MgAg4Sn [F-43m] by GGA-PBEsol -> V/N 19.0 Å³/atom
NbZr₂HfN₄ [I4/mmm] by RPA@r2SCAN -> formation energy per atom -1.63 eV/atom
Zn₂MgK₂Se₄ [C2/m] by r²SCAN -> mean K–neighbor distance (14 nearest neighbors) 3.650 Å
pyrochlore Sc₂Si₂O₇, at a pressure of 4 GPa by HSE -> lowest optical phonon frequency at Γ (imaginary shown as negative) 36.11 cm-1
CdAgLaSb₂ [P3m1], at a pressure of 1 GPa by PET-OMat-S+D3(BJ) (machine-learned potential) (remark: without LO-TO splitting) -> maximum zone-center phonon frequency (no LO-TO splitting) 150 cm-1
Sn₂ReZrS₈ [C2/m] by r²SCAN -> lowest optical phonon frequency at Γ (imaginary shown as negative) 13.68 cm-1
CsHSe [Ama2] by RS-DDH -> computed electronic band gap 4.81 eV
Al₄In₂AsP₃Sb₂ [C2] by r²SCAN -> formation energy per atom -0.43 eV/atom
ordered CdS₀.₈Se₀.₂ [R3m] by HSE03 -> computed electronic band gap 1.49 eV
CaY2Al9 [R-3m] by M06-SX -> computed electronic band gap 0.00 eV
Ti₄AsSbBi₂ [P2/m] by r²SCAN -> lowest optical phonon frequency at Γ (imaginary shown as negative) 15.70 cm-1
MoZrN₂ [P6̄m2] by PET-OMAD-S (machine-learned potential) -> formation energy per atom -1.12 eV/atom